1. Y3ScIn2N6 (yttrium scandium indium nitride) in Pmmm, No. 47, (001) plane strained biaxially by +2%: DFT (LDA) (remark: doubtful: the gap is so narrow that the bands may be crossed or inverted) calculated Eg (direct) 0.130 eV